Computed values

benzaldehyde adsorbed on hydroxylated α-Al2O3(0001), with 15.3 bridging OH per nm², coverage 0.73 per nm², intact
functional: r2SCAN+rVV10
net Bader charge on the adsorbate: 0.00 e
vacuum level shift on adsorption: 0.04 eV

germanium-I, Al interstitial (Al_i), with the pure elements as reservoirs
functional: HSE06 hybrid DFT
remark: an unsure finite-size correction; a lower state may be missing; not checked against measurements
formation energy with Fermi level in mid gap: 3.01 eV
most stable charge with Fermi level in mid gap: 1 e
formation energy with Fermi level at valence band top (charge +1): 2.63 eV